| compound | case | theory | remark | result |
|---|---|---|---|---|
| clean a-InGaZnO$_{4}$ | etch step *In + *OH + HCl(g) → *In-Cl + H2O(g) (HCl turning OH into H2O, with its Cl going to In; once the site has reacted with 1 HCl), cell area 1.16 nm² | transition-state theory on RPBE//r2SCAN+rVV10 | not checked against measurements; one patch of a glass that a learned potential made; the products lie above the transition state; the reference surface relaxed to a lower form | log10 of the rate in s⁻¹ at which a free site reacts over the barrier with the gas at 1 Torr, 25 °C -0.1; log10 of the rate in s⁻¹ at which a free site reacts over the barrier with the gas at 1 Torr, 250 °C 1.0; log10 of the rate in s⁻¹ at which a free site reacts over the barrier with the gas at 1 Torr, 600 °C 1.6; base-10 logarithm of the forward rate constant in s⁻¹ at 25 °C, with the adsorbed state as the initial state 7.6 |
| SiO$_{2}$(101) surface (α-cristobalite) bearing 4.9 OH/nm² as single silanols | reaction O-Si(SiCl3)Cl2* + H → O-Si(SiCl3)Cl* + HCl (ligand's removal by a hydrogen atom; following O-H* + Si2Cl6 → O-Si(SiCl3)Cl2* + HCl; the grafted Si is bonded to one O of the surface; SiCl3 = trichlorosilyl), surface supercell of 1.63 nm² | transition-state theory on RPBE//r2SCAN+rVV10 | not checked against measurements | decadic logarithm of the rate per available site in 1/s, from the gas phase over the barrier, at 1 Torr and 100 °C -1.0; decadic logarithm of the rate per available site in 1/s, from the gas phase over the barrier, at 1 Torr and 200 °C 0.4; decadic logarithm of the rate per available site in 1/s, from the gas phase over the barrier, at 1 Torr and 300 °C 1.3; decadic logarithm of the rate per available site in 1/s, from the gas phase over the barrier, at 1 Torr and 400 °C 1.9 |
| Si(001) surface with a 2×1 surface unit cell and H termination | reaction SnCl4(g) + H* → SnCl3* + HCl(g) (exchange with a surface group; the two bonds swap partners) at a surface Si atom, surface supercell of 2.36 nm² | transition-state theory on RPBE//r2SCAN+rVV10 | not checked against measurements; a higher saddle may lie on the way; other bonds change too | decadic logarithm of the rate per available site in 1/s, from the gas phase over the barrier, at 1 Torr and 400 °C -11.8; decadic logarithm of the rate per available site in 1/s, from the gas phase over the barrier, at 1 Torr and 600 °C -8.6; decadic logarithm of the rate per available site in 1/s, from the gas phase over the barrier, at 1 Torr and 800 °C -6.5; decadic logarithm of the rate per available site in 1/s, from the gas phase over the barrier, at 1 Torr and 1000 °C -5.0 |
| OH-terminated α-Al$_{2}$O$_{3}$(0001) with a bridging-OH coverage of 15.3 per nm² | reaction O-AlMe2* + H2O2 → O-AlMe(OMe)* + H2O (oxidant's insertion; following O-H* + AlMe3 → O-AlMe2* + CH4; the grafted Al is bonded to one O and one OH of the surface), surface supercell of 1.37 nm² | transition-state theory on r2SCAN+rVV10 | not checked against measurements | decadic logarithm of the rate per available site in 1/s, from the gas phase over the barrier, at 1 Torr and 400 °C 4.8; base-10 logarithm of the rate constant (s⁻¹) at 100 °C, with the adsorbed state as the initial state 9.3; base-10 logarithm of the rate constant (s⁻¹) at 200 °C, with the adsorbed state as the initial state 10.3; base-10 logarithm of the rate constant (s⁻¹) at 300 °C, with the adsorbed state as the initial state 10.9; base-10 logarithm of the rate constant (s⁻¹) at 400 °C, with the adsorbed state as the initial state 11.3 |
| Si(001) surface with a 2×1 surface unit cell and H termination | reaction SnCl4(g) + H* → SnCl3* + HCl(g) (exchange with a surface group; the two bonds swap partners) at a surface Ge atom next to Ge, surface supercell of 2.36 nm² | transition-state theory on rev-vdW-DF2//r2SCAN+rVV10 | not checked against measurements; other bonds change too | decadic logarithm of the rate per available site in 1/s, from the gas phase over the barrier, at 1 Torr and 400 °C -2.5; decadic logarithm of the rate per available site in 1/s, from the gas phase over the barrier, at 1 Torr and 600 °C -1.4; decadic logarithm of the rate per available site in 1/s, from the gas phase over the barrier, at 1 Torr and 800 °C -0.7; decadic logarithm of the rate per available site in 1/s, from the gas phase over the barrier, at 1 Torr and 1000 °C -0.1; base-10 logarithm of the rate constant (s⁻¹) at 400 °C, with the adsorbed state as the initial state 6.4; base-10 logarithm of the rate constant (s⁻¹) at 600 °C, with the adsorbed state as the initial state 7.9 |
| bilayer-stepped 4H-SiC(0001), otherwise H-saturated | reaction H2(g) + Cl* → H* + HCl(g) (exchange with a surface group; the two bonds swap partners) at a surface C atom at a step's edge, neighbouring C atom carrying H, lateral cell area 2.62 nm² | transition-state theory on HSE06-D3(BJ)//r2SCAN+rVV10 with a ωB97M-V cluster correction | not checked against measurements; other bonds change too | decadic logarithm of the rate per available site in 1/s, from the gas phase over the barrier, at 1 Torr and 1100 °C -6.0; decadic logarithm of the rate per available site in 1/s, from the gas phase over the barrier, at 1 Torr and 1350 °C -4.2; decadic logarithm of the rate per available site in 1/s, from the gas phase over the barrier, at 1 Torr and 1600 °C -2.9 |
| H-covered diamond(001)-2×1 | reaction CH3(g) + H* → CH4(g) (abstraction by a radical) at a surface C atom, surface supercell of 1.01 nm² | transition-state theory on rev-vdW-DF2//r2SCAN+rVV10 | r2SCAN+rVV10 missed its lab check on barriers | decadic logarithm of the rate per available site in 1/s, from the gas phase over the barrier, at 1 Torr and 700 °C 2.7; decadic logarithm of the rate per available site in 1/s, from the gas phase over the barrier, at 1 Torr and 900 °C 3.0; decadic logarithm of the rate per available site in 1/s, from the gas phase over the barrier, at 1 Torr and 1100 °C 3.2 |
| Rh(111) clean surface | reaction MoF6 → MoF5* + F* (dissociative adsorption), surface supercell of 0.99 nm² | transition-state theory on RPBE//r2SCAN+rVV10 | r2SCAN+rVV10 missed its lab check on barriers; its electronic state is in doubt; r2SCAN+rVV10's magnetism here may be an artefact | decadic logarithm of the rate per available site in 1/s, from the gas phase over the barrier, at 1 Torr and 400 °C -8.0 |
| bare GaN(10-10) | reaction C3H8(g) → CH(CH3)2* + H* (dissociative adsorption; CH(CH3)2 goes to the Ga atom and H to the N atom) at two bonded surface atoms (bare Ga and bare N), surface supercell of 1.32 nm² | transition-state theory on rev-vdW-DF2//r2SCAN+rVV10 | r2SCAN+rVV10 missed its lab check on barriers | decadic logarithm of the rate per available site in 1/s, from the gas phase over the barrier, at 1 Torr and 700 °C -1.9; decadic logarithm of the rate per available site in 1/s, from the gas phase over the barrier, at 1 Torr and 900 °C -1.1; decadic logarithm of the rate per available site in 1/s, from the gas phase over the barrier, at 1 Torr and 1100 °C -0.6; base-10 logarithm of the rate constant (s⁻¹) at 700 °C, with the adsorbed state as the initial state 7.3; base-10 logarithm of the rate constant (s⁻¹) at 900 °C, with the adsorbed state as the initial state 8.2; base-10 logarithm of the rate constant (s⁻¹) at 1100 °C, with the adsorbed state as the initial state 8.9 |
| AlN(10-10), with one NH2 on each top Al and one H on each top N | reaction N-AlMeCl* + H → N-AlCl(CH2)* + H2 (hydrogen abstraction by a radical; following N-H* + AlMe2Cl → N-AlMeCl* + CH4; the grafted Al is bonded to one N and one NH2 of the surface), 0.93 nm² cell | transition-state theory on rev-vdW-DF2//r2SCAN+rVV10 | not checked against measurements | decadic logarithm of the rate of passage over the barrier (s⁻¹ per empty site) starting from gas at 1 Torr and 400 °C 5.6; log_10 k(100 °C) for barrier crossing by the adsorbed reactant (k in s⁻¹) 11.4; log_10 k(200 °C) for barrier crossing by the adsorbed reactant (k in s⁻¹) 11.8 |
| β-Si3N4(0001) with 6.0 NH2 and 6.0 NH per nm² | reaction N-Hf(NH2)2(NEtMe)* + NH3 → N-Hf(NH2)3* + HNEtMe (co-reactant's ligand exchange; following N-H* + Hf(NEtMe)4 → N-Hf(NEtMe)3* + HNEtMe and then N-Hf(NEtMe)3* + NH3 → N-Hf(NH2)(NEtMe)2* + HNEtMe and then N-Hf(NH2)(NEtMe)2* + NH3 → N-Hf(NH2)2(NEtMe)* + HNEtMe; the grafted Hf is bonded to one NH and one NH2 of the surface), 1.50 nm² cell | transition-state theory on ωB97M-V//r2SCAN+rVV10 | r2SCAN+rVV10 missed its lab check on barriers | decadic logarithm of the rate per available site in 1/s, from the gas phase over the barrier, at 1 Torr and 100 °C -2.1; decadic logarithm of the rate per available site in 1/s, from the gas phase over the barrier, at 1 Torr and 200 °C -1.2; decadic logarithm of the rate per available site in 1/s, from the gas phase over the barrier, at 1 Torr and 300 °C -0.6; decadic logarithm of the rate per available site in 1/s, from the gas phase over the barrier, at 1 Torr and 400 °C -0.1; base-10 logarithm of the rate constant (s⁻¹) at 100 °C, with the adsorbed state as the initial state 1.7; base-10 logarithm of the rate constant (s⁻¹) at 200 °C, with the adsorbed state as the initial state 4.0 |
| monolayer MoS2, with one top S in 16 missing | etch step NF3(g) → F (on 2 Mo) + NF2 (near the surface, with no covalent bond to it) (NF3 breaking its N-F bond), in-plane cell area of 1.40 nm² | transition-state theory on HSE06-D3(BJ)//r2SCAN+rVV10 | not checked against measurements; the path was followed in a higher electronic state | log base 10 of the number of barrier crossings per second per open site from the gas at 25 °C and 1 Torr -5.0; log base 10 of the number of barrier crossings per second per open site from the gas at 250 °C and 1 Torr -1.6; log base 10 of the number of barrier crossings per second per open site from the gas at 600 °C and 1 Torr 0.3; log10 of the forward rate constant (s⁻¹) at 25 °C, starting from the adsorbed reactant 2.7; log10 of the forward rate constant (s⁻¹) at 250 °C, starting from the adsorbed reactant 6.8 |